Computed values

Crystal & Symmetry & Functional & Remark & Magnetization M [Bohr magnetons per atom] \\
\hline
AlLiO4Ti & No. 74 & r²SCAN & - & 0.00 \\
MnSb3V2 & No. 194 & r²SCAN & - & 0.00 \\
CsPb2I5 & I4/mcm & GGA-PBE & - & 0.00 \\
La2SnOS4 & Pbam & r²SCAN & - & 0.00 \\
CuGeRbS3 & No. 17 & r²SCAN+rVV10 & - & 0.00 \\
Gd(OH)3·H2O & No. 31 & r²SCAN+rVV10 & the magnetic order is undecided & 0.00 \\
NiAlCrO4 & Imma & r²SCAN+U & - & 0.00 \\
FNZr & No. 166 & rev-vdW-DF2 & - & 0.00 \\